According to r2SCAN+rVV10, BaBiO2(NO3) in #8 has a calculated density of 5.66 g/cm3, a ΔE vs. competing phases of -16 meV/atom and an atomization energy per atom of 4.52 eV per atom. At the r2SCAN level, Zn2Ni3SnO8 in #12 shows a calculated density of 6.21 g/cm3, a ΔE vs. competing phases of 18 meV/atom, an atomization energy per atom of 4.49 eV per atom and an electronic density of states at the Fermi level N(EF) of 0.04 per eV per atom. At the r2SCAN+rVV10 level, Ga2BiP in #122 shows a calculated density of 6.30 g/cm3, a ΔE vs. competing phases of 57 meV/atom and an atomization energy per atom of 3.24 eV per atom. According to r2SCAN+U+rVV10, MnMo7Br16Cl8 in #8 has a calculated density of 4.18 g/cm3 and a ΔE vs. competing phases of 54 meV/atom. At the r2SCAN level, Y6InSi2 in #71 shows a calculated density of 4.88 g/cm3, a ΔE vs. competing phases of 9 meV/atom, an atomization energy per atom of 4.67 eV per atom and an electronic density of states at the Fermi level N(EF) of 0.61 per eV per atom. At the r2SCAN+rVV10 level, Y4TiSi2O9F6 in Cmcm shows a calculated density of 4.33 g/cm3, a ΔE vs. competing phases of -9 meV/atom and an atomization energy per atom of 6.76 eV per atom. According to r2SCAN, Lu3Pd in Pnma has a calculated density of 10.16 g/cm3, a ΔE vs. competing phases of 9 meV/atom, an atomization energy per atom of 4.74 eV per atom and an electronic density of states at the Fermi level N(EF) of 0.99 per eV per atom. According to r2SCAN+U, YMoO3 in #148 has a calculated density of 5.80 g/cm3 and a ΔE vs. competing phases of 78 meV/atom. At the r2SCAN level, SmNi2Sn2 in #129 shows a calculated density of 8.64 g/cm3, a ΔE vs. competing phases of -27 meV/atom and an electronic density of states at the Fermi level N(EF) of 0.52 per eV per atom. At the r2SCAN level, Ba3Sb2O8 in #166 shows a calculated density of 5.70 g/cm3 and an atomization energy per atom of 4.94 eV per atom. At the r2SCAN level, Na3ZrTaSi3O12 in #9 shows a calculated density of 3.92 g/cm3, a ΔE vs. competing phases of 29 meV/atom and an atomization energy per atom of 6.21 eV per atom. At the r2SCAN level, NiIrSi2 in #26 shows a calculated density of 9.71 g/cm3, a ΔE vs. competing phases of 29 meV/atom, an atomization energy per atom of 5.89 eV per atom and an electronic density of states at the Fermi level N(EF) of 0.31 per eV per atom.